First-principles data

Crystal	Case	Functional	Remark	Transition-state energy relative to the gas-phase reactant [eV]
bond-breaking step Si2H6* → SiH3SiH2* + H* on chlorine-precovered molybdenum (321), 7.2 Cl nm⁻²	cell cross-section 1.11 nm^2	RPBE//rev-vdW-DF2	the layer rearranges into a higher form than its reference, and a lower one may exist	0.80
reaction Ru(CH2CHCHCH2)(PhEt)* → Ru(CH2CHCCH2)(PhEt)* + H* on Ru(10-15) precovered with 1.2 PhEt per nm²	1.69 nm² cell, PhEt: ethylbenzene	r2SCAN+rVV10//rev-vdW-DF2	the same calculation in rev-vdW-DF2 missed its lab check on clean surfaces' barriers	-4.80
the reaction H2O2* → 2 OH* on Rh(111) precovered with 3.0 PF3 per nm²	1.01 nm² cell	RPBE//rev-vdW-DF2	any barrier to entering the layer is left out	0.21
decomposition of surface-bound BH2F to surface-bound BH2 and fluorine adatom on Ir(100)	-	optB88-vdW//rev-vdW-DF2	the same calculation in rev-vdW-DF2 missed its lab check; the path may rise further; only an estimate, as no saddle converged; a reactant or product has no intact minimum; further bonds break past the saddle	-0.16